Computed values

protonolysis reaction Zn(CH$_3$)$_2$(g) + N$_2$H$_4$(g) → Zn(NH$_2$NH)(CH$_3$)(g) + CH$_4$(g); ωB97X-D3(BJ); interatomic distance R(Zn-N) of the newly created bond in the first product 1.82 angstrom; Mayer bond order (MBO) of the newly formed Zn–N bond in the first product 0.99; q_Zn (Hirshfeld, product 1) 0.51 e; H-C distance (new bond, second product) 1.10 angstrom; Mayer bond order of the second product's new hydrogen–carbon bond 1.00
B2 NiAl (Pm-3m, cubic), Ag substitutional on Al; DFT (PBEsol) (remark: not checked against measurements); formation energy relative to the unstrained crystal at -1.5% hydrostatic volume strain 64 meV; formation energy relative to the unstrained crystal at +1.5% hydrostatic volume strain -60 meV; strain-induced change in formation energy, (001) biaxial strain of -2% 29 meV; strain-induced change in formation energy, (001) biaxial strain of +2% -85 meV; ΔE$_f$ at -1% strain under uniaxial stress along [100] 6 meV; ΔE$_f$ at +1% strain under uniaxial stress along [100] -11 meV
BuSH adsorbed on Mo(110), with half a layer of O in threefold hollows (2×1), coverage 0.89 per nm², reacted: split into C4H9S (on Mo) and H (on Mo), 1 S-H bond opened; r2SCAN+rVV10 (remark: not checked against measurements; other products may be lower); adsorption energy of the reacted state relative to the gas-phase molecule (negative if exothermic) -2.54 eV
wurtzite AlN, antisite N on the Al sublattice, charge -2, spin 1, about Cs symmetry, nucleus: Al with 4 N at 1.88 to 1.89 Å, 4.47 Å from the atom with the most spin, mean of 2 alike; DD-PBE0 on HSE06 geometries; ²⁷Al nuclear quadrupole coupling constant (NQCC) -0.80 MHz; spin-up minus spin-down electron count in the atom's Voronoi cell 0.002 electrons
bare Ru(0001) slab, reaction Hf(NMe2)4 → C8H23HfN4* + H* (by C-H scission; Hf(NMe2)4 = tetrakis(dimethylamido)hafnium) at a full inhibitor layer of benzotriazole (bound by benzotriazole → C6H5N3*; 1.9 per nm²), less one molecule per cell,, in-plane cell area 1.57 nm²; r2SCAN+rVV10 (remark: not checked against measurements); TS energy relative to separated reactants -2.22 eV; E$_a$ from the adsorbed state 0.39 eV; increase in TS energy caused by the inhibitor, relative to the uninhibited surface, each at its best site 1.35 eV; reaction energy with the products still adsorbed, referenced to the separated reactants -3.06 eV
4H-SiC (P63mc), interstitial Ti, net spin 2 μB at charge +2 and 3 μB at charge +1; HISS (remark: such values missed their lab check); Franck–Condon energy E$_{FC}$ in final charge state +2, from the ground-state geometry of initial charge state +1 0.36 eV; HR factor, q = +2, starting at the q = +1 geometry 4.9; ħΩ (charge +2, +2/+1 configuration coordinate) 66 meV; Franck–Condon energy E$_{FC}$ in final charge state +1, from the ground-state geometry of initial charge state +2 0.34 eV; HR factor, q = +1, starting at the q = +2 geometry 4.6; ħΩ (charge +1, +2/+1 configuration coordinate) 66 meV
the gas-phase reaction V(NEtMe)4 → V(NHMe)(NEtMe)3 + C2H4; transition-state theory on PBE0-D3(BJ) (remark: not checked against measurements); log10 of the HPL rate constant k∞ in s⁻¹ at 200 °C -16.2; log10 of the HPL rate constant k∞ in s⁻¹ at 300 °C -11.1; log10 of the HPL rate constant k∞ in s⁻¹ at 400 °C -7.4
amorphous phase of InGaZnO$_4$ (270 K/ps quench), In atom (neighbours O at 2.02, 2.10, 2.12, 2.14 and 2.43 Å; nearest metal Zn at 2.89 Å; 2.45 Å from the defect) at an O vacancy (charge +2; the missing O was bonded to 2 In and 1 Zn; nearest metals Zn at 2.0 Å, In at 2.5 Å, In at 2.6 Å, Zn at 2.8 Å and Zn at 3.0 Å); HSE06 on r2SCAN geometries (remark: such values missed their lab check, which had only other elements; a learned potential made the glass; includes a lasting rearrangement of the glass); ¹¹⁵In quadrupolar coupling constant C_Q -137 MHz; EFG tensor asymmetry 0.75
AuAl (P21/m), interstitial N, cell with β = 92°; RPBE (remark: not checked against measurements); relative formation energy of N (most stable site = 0) under extreme Au-rich conditions, at which a native defect forms at no energy cost 0.66 eV; relative formation energy of N (most stable site = 0) under extreme Al-rich conditions, at which a native defect forms at no energy cost 1.52 eV; formation energy relative to the most stable N site, at the midpoint of the chemical potential range 1.09 eV
amorphous In-Ga-Zn oxide (In:Ga:Zn = 2:2:1), Ga atom (bonded to 4 O; 3.01 Å from the defect) at interstitial H (charge +1; as a hydroxyl; nearest metals Ga at 2.4 Å, Zn at 2.6 Å, In at 2.7 Å, Ga at 2.8 Å and In at 2.9 Å); r2SCAN meta-GGA (remark: such values missed their lab check; a learned potential made the glass); ⁷¹Ga C_Q 24.7 MHz; EFG tensor asymmetry 0.33
(-111)-oriented monoclinic HfO$_2$ after surface hydroxylation (2.3 × 10¹⁴ terminal and 2.3 × 10¹⁴ bridging OH groups/cm²), surface Hf atom (bonded to 6 O, and to O of the adsorbate; 1.8 Å below the adsorbate-free surface's top heavy atom) beside intact adsorbed HCOOH, θ = 0.76 nm⁻²; r2SCAN ΔSCF on r2SCAN+rVV10 geometries (remark: its lab check passed, but had no case like this; at best metastable, as a reacted form is lower; less sure for a transition metal in a compound); Hf 4f7/2 CLS relative to the substrate component 0.23 eV; initial-state part of BE(Hf 4f7/2) − BE(substrate Hf 4f7/2) 0.14 eV; Hf 4f7/2 core-level shift from the substrate line (final-state part only) 0.09 eV
AlH$_2$(N(CH$_3$)$_3$)(ads) → AlH(N(CH$_3$)$_3$)(ads) + H(ads) on Ir(111); rev-vdW-DF2 (remark: this method missed its lab check); activation energy from the adsorbed reactant 0.13 eV
B_Ta defect 4.2 Å beneath the Si-terminated (10-12) surface of TaSi$_2$, B does not stay on-site when relaxed; rev-vdW-DF2 (remark: this method missed its lab check on pure metals; metastable, as the impurity lies lower away from the site); reaction energy of B-for-Ta substitution by BH$_3$ gas, with 3/2 H$_2$(g) and solid Ta as by-products 3.61 eV
non-crystalline In–Ga–Zn oxide with [In]:[Ga]:[Zn] = 1:1:4, O atom (bonded to 1 In, 1 Ga and 1 Zn; 2.84 Å from the defect) at interstitial H (charge -1; as H on metal; nearest metals Ga at 1.5 Å, In at 2.3 Å, Zn at 2.5 Å, Zn at 2.5 Å and Zn at 3.1 Å); r2SCAN meta-GGA (remark: not checked against measurements; a learned potential made the glass; usually not the lowest form at this charge; includes a lasting rearrangement of the glass; without the cell's charged background, about 0.2 eV higher per unit of positive charge; with the core hole its sign may differ); initial-state ΔBE(O 1s) vs. the O mean in the defect-free film -0.46 eV; initial-state contribution to the O 1s binding energy shift, referenced to the same atom with no defect present -0.02 eV
gaseous IrCl, name: iridium monochloride; ωB97M-V without VV10//ωB97X-D3(BJ) (remark: not checked against measurements); rotationally averaged electronic polarisability in the static limit 8.21 Å3
anatase (TiO$_2$), Cu substitutional on Ti; HSE06 hybrid DFT (remark: this charge state isn't settled); nearest-neighbour Cu–O distance, charge state +3 1.77 angstrom; off-centre displacement of the Cu atom at charge +3 0.95 angstrom; nearest-neighbour Cu–O distance, charge state +2 1.78 angstrom; off-centre displacement of the Cu atom at charge +2 0.44 angstrom; nearest-neighbour Cu–O distance, charge state +1 1.92 angstrom; off-centre displacement of the Cu atom at charge +1 0.54 angstrom
W (Im-3m), free-standing 0.45 nm thick (110) film, 2 atomic layers; r2SCAN meta-GGA; electronic density of states at the Fermi energy, N(E$_F$) 0.879 states/(eV atom)
Ti(NMe2)4 adsorbed on bare InP(110), adsorbed without dissociation, 0.68/nm²; r2SCAN+rVV10 (remark: this method missed its lab check); binding energy to the surface (negative if bound) -1.63 eV
rhombohedral YOF (R-3m), Sb on Y's site, with the pure elements as reservoirs; HSE06 hybrid DFT (remark: a hybrid suits this metal reservoir poorly; not checked against measurements); formation energy with the Fermi level at midgap 7.18 eV; most stable charge state with the Fermi level at midgap 0.00 e; ΔE$_f$(q = +2) with the Fermi energy at the VBM 2.24 eV; ΔE$_f$(q = 0) with the Fermi energy at the VBM 7.18 eV
4-layer stack of BN in Ab Bc Ca Ac stacking, stacking sequence read from the bottom up, capital letters denote anions; r2SCAN+rVV10 (remark: not checked against measurements); layer-projected weight of the conduction band minimum (CBM) on layer 1 from the bottom 5 %; layer-projected weight of the conduction band minimum (CBM) on layer 2 from the bottom 23 %; layer-projected weight of the conduction band minimum (CBM) on layer 3 from the bottom 47 %; layer-projected weight of the conduction band minimum (CBM) on layer 4 from the bottom 25 %
bare Cu(111) slab, reaction Ru(tmm)(CO)3 → Ru(tmm)(CO)2* + CO* (Ru(tmm)(CO)3 = tricarbonyl(trimethylenemethane)ruthenium) at a full inhibitor layer of hexanethiol (bound by HexSH → C6H13S* + ½ H2; 6.1 per nm²), less one molecule per cell,, in-plane cell area 1.48 nm²; rev-vdW-DF2//r2SCAN+rVV10 (remark: not checked against measurements; the inhibitors move aside, over an unknown barrier); reaction energy with the products still adsorbed, referenced to the separated reactants 2.55 eV
H$_3$PO$_4$-promoted Si–O bond cleavage by water in the gallium silicate cluster Si(OH)$_3$-OGa(OH)$_2$(H$_2$O) in aqueous solution, 3 added explicit waters, c(etchant) = 1 mol/L, along the associative path; ωB97M-V/SMD//B3LYP-D4 (remark: this method missed its lab check; includes the metal's uptake of water; the metal may hold too few waters; forms with a further bridge, which can be much lower, were left out); Gibbs free energy of association of the separated reactants into the reactant complex at 25 °C -19.3 kJ mol⁻¹; G(first intermediate, adduct) − G(separated reactants) at 25 °C 45.2 kJ mol⁻¹; G(TS2, 2 H transfers) − G(separated reactants) at 25 °C 51.3 kJ mol⁻¹; Gibbs free energy of the second intermediate (adduct) relative to the separated reactants at 25 °C 45.2 kJ mol⁻¹; ΔG(TS3, 2 H transfers) vs. separated reactants at 25 °C 51.0 kJ mol⁻¹; ΔG(INT3, adduct) vs. separated reactants at 25 °C 49.4 kJ mol⁻¹
amorphous InZnO_x (In/Zn = 1/5), Zn atom (neighbours O at 1.96, 2.02 and 2.03 Å; H at 1.66 Å; nearest metal Zn at 2.83 Å; 1.66 Å from the defect) at an O vacancy holding one H (charge +1; as H on metal; the missing O was bonded to 4 Zn; nearest metals Zn at 2.0 Å, Zn at 2.1 Å, Zn at 2.2 Å, Zn at 2.6 Å and Zn at 3.6 Å); r2SCAN meta-GGA (remark: such values missed their lab check; a learned potential made the glass; includes a lasting rearrangement of the glass); ⁶⁷Zn NQCC (C_Q) -18.7 MHz; EFG tensor asymmetry 0.89
baddeleyite (ZrO$_2$), interstitial F, N↑ − N↓ equivalent to 2 μB at q = +1 and 1 μB at q = 0, higher-lying local minimum at q = 0; HSE06 hybrid DFT (remark: the same atoms are lower as another defect; such energies were too low in their lab check); E$_{em}$ for electron capture at q = +1 (vertical, if radiative) 3.07 eV
non-crystalline In–Ga–Zn oxide with [In]:[Ga]:[Zn] = 3:1:2, Zn atom (bonded to 4 O; 3.63 Å from the defect) at an O vacancy (charge 0; the missing O was bonded to 1 In, 1 Ga and 2 Zn; nearest metals Ga at 1.8 Å, Zn at 1.9 Å, Zn at 2.4 Å, In at 2.5 Å and In at 3.4 Å); r2SCAN meta-GGA (remark: such values missed their lab check; a learned potential made the glass); ⁶⁷Zn NQCC (C_Q) -4.6 MHz; EFG tensor asymmetry 0.71
gaseous TiCpF, name: (cyclopentadienyl)fluorotitanium; B2GP-PLYP-D3(BJ)//ωB97X-D3(BJ) (remark: not checked against measurements; a ground state's spin is unsure); adiabatic electron affinity (EA_a) 0.30 eV; vertical detachment energy (VDE) of the anion 0.30 eV
amorphous SiBCN with 8% H (modelled as Si28B24N54C8H10), reaction B-C + H2O → B-OH + H-C of one molecule with one B-C bond, at one 1.59 Å bond picked for a low transition state, with the attacked B bonded to 2 N and 1 C, and the leaving C to 3 B and 1 Si at angles of 99°, 116° and 126° to the bond; r2SCAN+rVV10 (remark: barely checked against measurements; the glass is a bond-switching model; this glass's gap and easiest reactions may be those of defects; probably about 0.2 eV too low, to judge by coupled cluster on molecules); energy of the transition state with respect to the separated reactants (free molecule and glass) -0.11 eV; activation barrier ΔE‡ referenced to the molecule's most stable precursor state at the bond 0.99 eV
the aqueous cleavage of the Si-O bond of Si(OH)3-OB(OH)3⁻ (a cluster model of borosilicate glass) by OH⁻, 3 further explicit waters, etchant at 1 mol/L, associative path; PBE0-D3(BJ)/SMD//B3LYP-D4 (remark: this method missed its lab check; continuum solvation is poor at so high a charge); ΔG‡(25 °C, largest rise from reactants or any earlier minimum) 69.3 kJ mol⁻¹; common logarithm of the transition-state theory (TST) rate per bond per second in 1 molar etchant at 25 °C 0.7
Rh(111) (clean surface), reacted SiH3 (split into SiH (on Rh) and 2 × H (on Rh)), θ = 1.01 nm⁻²; r2SCAN on r2SCAN+rVV10 geometries (remark: other products may be lower); work function with the adsorbate present 5.00 eV
bare TiN (100) substrate, Cl atom (bonded to Si, and to Ti of the surface; Cl-Si 2.24 Å, Cl-surface Ti 2.62 Å; one of 2 alike) of intact adsorbed Si2Cl6, θ = 0.86 nm⁻²; r2SCAN on r2SCAN+rVV10 geometries (remark: partly dissociated, with a bond stretched by over 18%); Cl Bader charge (ground state) -0.73 e; Bader atomic charge q(Cl) in the core-hole final state, hole charge counted -0.07 e; Bader electrons gained by the adsorbate upon core-hole creation (overestimates the charge transfer) 0.57
amorphous-phase In$_2$O$_3$, In atom (bonded to 5 O at 2.06 to 2.24 Å), sample 2, generated by quenching, no defect introduced; HSE06 on r2SCAN geometries (remark: such values missed their lab check, which had only other elements; a learned potential made the glass); ¹¹⁵In quadrupolar coupling constant C_Q 189 MHz
SrPd$_5$ (P6/mmm, hexagonal); r2SCAN + Boltzmann transport (remark: this method missed its lab check); electron-phonon resistivity at 673 K along [100] 50.8 μΩ cm; ρ$_{ph}$ along the c axis at 673 K 40.2 μΩ cm; directionally averaged electron-phonon resistivity at 673 K 46.7 μΩ cm